First-principles data

Formula	System	Theory	Mean S–Si distance over 3 neighbors of the defect S atom in a 64-site cell with one k-point [angstrom]
diamond cubic Si	S–Bi complex (SSi–BiSi), defect charge 0, Cs symmetry, near-C3v geometry	PBEsol at r²SCAN's lattice	2.318